Calculated properties

Crystal & Space group & Case & Functional & Remark & Result \\
\hline
InAlPAs & R3m & at 2 GPa & DFT-r2SCAN & - & calculated lowest direct band-gap energy E$_{dir}$ 1.897 eV \\
cubic Mo$_3$Bi & Pm-3n & - & SCAN+rVV10 & - & calculated bandgap 0.00 eV \\
tetragonal K$_2$TlTaSe$_4$ & I-42m & - & r2SCAN+D3(BJ)-ATM & - & volume 31.3 Å³/atom \\
monoclinic Ni$_5$PtCu$_4$Ga$_2$ & C2/m & - & DFT-HSE06 & doubtful: it relaxed to a cell whose proportions differ from the given one's by over 8% & formation energy from the elements -0.17 eV atom⁻¹ \\
trigonal Zr$_2$S$_3$Te & P3m1 & - & r2SCAN+rVV10 & - & calculated bandgap 0.00 eV \\
hexagonal ScRu$_3$B$_2$ & P6/mmm & - & DFT-HSE06 & - & min. optical phonon freq. at Γ (imag. as negative) -111.1 cm⁻¹ \\
rhombohedral Mg$_2$Cd$_3$SeTe$_4$ & R3m & - & DFT-PBEsol & - & bulk elastic modulus 41 GPa \\
orthorhombic Hf$_3$TaC$_2$N$_2$ & Cmmm & fixed Hf$_3$ZrC$_2$N$_2$ cell & HISS+SOC & - & calculated bandgap 0.00 eV \\
hexagonal Sc$_3$Pd$_2$Zn$_3$ & P-62m & - & HSE12s & - & mean density of states in a window of roughly ±0.2 eV centred on E$_F$ 0.568 states/eV per atom \\
MgZn4Te3Se2 & P1 & - & DFT-PBEsol & - & mean high-frequency relative permittivity 7.796; orientationally averaged refractive index in the long-wavelength limit 2.792 \\
monoclinic Ga$_2$AsSb & Cm & [100] axis strained uniaxially by -3% & DFT-r2SCAN & - & maximum first-shell bond length around antimony 2.642 Å; average Poisson strain 0.604 % \\
cubic ScAgCd$_2$ & Fm-3m & - & SevenNet-l3i5 (machine-learned potential) & - & bulk elastic modulus 69 GPa \\